r2SCAN+rVV10 predicts that a surface N atom (bonded to 3 Si, and to Mg of the adsorbate; 1.6 Å below the adsorbate-free surface's top heavy atom) beside adsorbed MgCp2 (with a ligand detached from its metal) on beta-Si₃N₄ (0001) (clean surface) (coverage 0.67 per nm²) (remark: the surface is metastable, as it has a lower form; partly dissociated, with a bond stretched by over 18%; at best metastable, as a reacted form is lower) has a shortest N–Si bond of 1.75 Å, a maximum N–Si bond length of 1.77 Å and a N–Mg(ads) bond length of 2.27 Å.